First-principles data

Compound	Symmetry	System	Functional	Remark	Result
B_i in the amorphous HfO₂ plus amorphous SiO₂ stack between TiN(001) electrodes, with an excess O areal density of 1.7 nm⁻²	-	1.5 Å from the electrode's outer plane at interface 1 (with the amorphous HfO2), 8.6×10¹³ per cm²	LAK	one site in one model	number of electrons the electrode gains from the defect, from Bader analysis 1.74; q_B(B), the net Bader charge 2.36 e
alpha-Al2O3	R-3c	C on O's site next to F on O's site, charge +1, spin 1, about C1 symmetry	DD-PBE0 on HSE06 geometries	the ground state is unsure	integrated spin density summed over all Al sites 0.21 electrons; integrated spin density summed over all C sites 1.44 electrons; integrated spin density summed over all F sites 0.00 electrons; integrated spin density summed over all O sites 0.35 electrons
the reaction Sc(acac)3* → Sc(CH3C(O)CHC(CH2)O)(acac)2* + H* on Al/Sc-terminated Al3Sc(111) precovered with 4.9 CH3 per nm²	-	2.03 nm² cell, acac: acetylacetonate	harmonic transition-state theory on r2SCAN+rVV10//rev-vdW-DF2	the same calculation in rev-vdW-DF2 missed its lab check on clean surfaces' barriers; may be too fast, as any rise to the separated fragments isn't counted	log10 of the forward rate constant in s⁻¹ at 200 °C 1.7; log10 of the forward rate constant in s⁻¹ at 300 °C 3.7; log10 of the forward rate constant in s⁻¹ at 400 °C 5.1
bare GaN(10-10)	-	band of the rock of CH3 bonded to N (the highest in wavenumber of 3 such; one mode per cell) at the reacting site after the step SiMe3(NMe2) → SiMe3* + NMe2*, 1.0 nm² cell	r2SCAN+rVV10	the product may have lower forms	ω_harm 1260 cm^-1
In-Ga-Zn oxide (amorphous, 2:3:1 metal atomic ratio)	-	O atom (bonded to 1 In, 1 Ga and 1 Zn; to 1 In, 1 Ga and 2 Zn without the defect; 2.30 Å from the defect) at an O vacancy (charge +2; the missing O was bonded to 2 In and 1 Ga; nearest metals In at 2.1 Å, In at 2.4 Å, Ga at 2.8 Å, Ga at 3.1 Å and Zn at 3.3 Å)	HSE06 on r2SCAN geometries	such values missed their lab check; a learned potential made the glass; includes a lasting rearrangement of the glass	C_Q (e²qQ/h) of ¹⁷O 4.81 MHz
rutile SnO₂	-	F dopant on an O site paired with a Ga dopant on a Sn site, charge +1, spin 1/2, about Cs symmetry, nucleus: Sn with 6 O at 2.05 to 2.09 Å, 4.86 Å from the atom with the most spin, mean of 2 alike	r2SCAN on HSE06 geometries	the isotropic part lacks core polarization	Fermi contact term of the ¹¹⁹Sn hyperfine interaction 20.4 MHz; ¹¹⁹Sn dipolar hyperfine coupling T (A∥ = a_iso + 2T) -0.42 MHz
amorphous GeSe2	-	reaction Ge-Se + HF → Ge-F + H-Se of one molecule with one Ge-Se bond, at one 2.4 Å bond picked for a low product, with the attacked Ge bonded to 4 Se, and the leaving Se to 2 Ge at an angle of 79° to the bond	r2SCAN on r2SCAN+rVV10 geometries	the same calculation in r2SCAN+rVV10 missed its lab check on reaction energies; a learned potential made the glass	E(product) − E(empty glass) − E(free molecule) -0.19 eV
pristine Ta(110)	-	ordered monolayer of the sulfonic acid C8H18O3S (R-SO3H → RSO3* + ½ H2, R = octyl), surface density 3.72 molecules per nm², 2 in each cell	BEEF-vdW on rev-vdW-DF2 geometries	this kind of calculation missed its lab check; such changes were mostly too negative; its size may be too small, as electrons may leak into the layer	change in work function after coating (Δφ) -3.14 eV
amorphous ZnSnO3	-	reaction Zn-O + NH3 → Zn-NH2 + H-O of one molecule with one Zn-O bond, at one 2.1 Å bond picked as typical, with the attacked Zn bonded to 6 O, and the leaving O to 3 Zn and 1 Sn at angles of 89°, 107° and 148° to the bond	PBE0-D3(BJ) on r2SCAN+rVV10 geometries	not checked against measurements; a learned potential made the glass; other bonds change too; the search is unsure in glasses with a metal; the energy may include a settling of the glass	pre-reactive complex energy relative to the separated reactants (free molecule and empty glass) 1.00 eV
diamond-cubic Ge	-	As–vacancy pair (E center), at the measured lattice, charge -1, atom: Ge with 3 Ge at 2.50 to 2.51 Å, 2.0 Å from the defect	HSE06 ΔSCF on r2SCAN geometries	such values missed their lab check; the ground state's spin is unsure; one k-point can split like atoms by about 0.3 eV	Ge 2p core-level shift (CLS) referenced to the ideal bulk crystal -0.93 eV
HfSiO4	I41/amd	N on O's site next to Y on Hf's site, charge 0, spin 1, about Cs symmetry, nucleus: N with 1 Si at 1.77 Å, 1 Hf at 2.23 Å and 1 Y at 2.68 Å, part of the defect and with the most spin	r2SCAN on HSE06 geometries	in a test radical the isotropic part was over 25% off the all-electron value	¹⁴N isotropic hyperfine coupling constant 44.0 MHz; dipolar hyperfine coupling T of ¹⁴N (A∥ = A_iso + 2T) -20.4 MHz
polar orthorhombic (Pca21) ZrO2 with Al on 3.12% of the cation sites and Cl on 1.56% of the anion sites	-	stress-free, one quasi-random Zr31AlO63Cl cell, uniform polarization reversal with oxygen crossing the cation planes, through Pbcm	DFT-r2SCAN	not checked against measurements	ferroelectric switching energy barrier 140.1 meV per formula unit; reaction energy of polarization switching, E_final − E_initial, without dopant rearrangement 0.1 meV per formula unit; spontaneous polarisation along c, taken as half the switched charge 71.4 μC/cm2